First-principles data

* aqueous-phase H2SO5 oxidation of the Si-H bond, with Si(OSiH3)2(SiH3)-H as a cluster model of the native oxide of silicon, 3 extra waters included explicitly, relative to the preassociated etchant at 1 M, multistep oxidation path: ωB97M-V/SMD//B3LYP-D4 (remark: this method missed its lab check; a structure keeps a stray imaginary mode) Gibbs energy of the intermediate relative to the separated reactants (adduct, 25 °C) 61.3 kJ/mol
* aqueous YCl2(H2O)-OY(OH)2(H2O) + HF reaction (Y–O cleavage, Y2O3 cluster model), 3 extra explicit H2O, [etchant] = 1 M, incoming ligand coordinates to the metal first: r2SCAN-D4/SMD//B3LYP-D4 (remark: this method missed its lab check; includes the metal's uptake of water; the metal may hold too few waters; forms with a further bridge, which can be much lower, were left out) Gibbs energy of the intermediate relative to the separated reactants (with the bond whole and a new group other than water on the metal, 25 °C) -146.3 kJ/mol, Gibbs energy of the second transition state relative to the separated reactants (Y-O breaks, 25 °C) -102.8 kJ/mol, Gibbs energy of the product complex relative to the separated reactants (25 °C) -113.8 kJ/mol